Compound, Space group, System, Theory, Result
La4CSe3, P2/c, -, HSE06, average DOS within approximately ±0.4 eV of the Fermi level 0.314 states/eV per atom
Cu3Au-type PtNi3, -, "Li_Pt, substitution level 1/8", PBEsol, average DOS within approximately ±0.4 eV of the Fermi level 1.463 states/eV per atom; spin polarisation in the vicinity of the Fermi level -50.62 %; total magnetization of the cell 17.77 μB; largest local magnetic moment (spin contribution) 0.680 μB
Zr4PtGa3, P4/mmm, -, r²SCAN+D3(BJ)+SOC, average DOS within approximately ±0.4 eV of the Fermi level 0.634 states/eV per atom
MoIr2Al, P4/mmm, "Mn substituting for Ir, 1 in 16", r2SCAN, average DOS within approximately ±0.4 eV of the Fermi level 0.363 states/eV per atom
Nb5CuO6, P4/mmm, widely separated impurity pair, HSE06, average DOS within approximately ±0.4 eV of the Fermi level 0.198 states/eV per atom
NbMoW6, Pmmm, -, r2SCAN, average DOS within approximately ±0.4 eV of the Fermi level 0.412 states/eV per atom
Ba2Pt3PdGa4, C222, "neutral Pt_Ga (site 2 of 3), supercell of 30 atoms", WC, average DOS within approximately ±0.4 eV of the Fermi level 0.504 states/eV per atom
Sr3CaPd4Ag4, Pmm2, -, HSE12, average DOS within approximately ±0.4 eV of the Fermi level 0.253 states/eV per atom; mixing energy relative to CaPdAg and SrPdAg in the Imma structure 0.643 meV atom⁻¹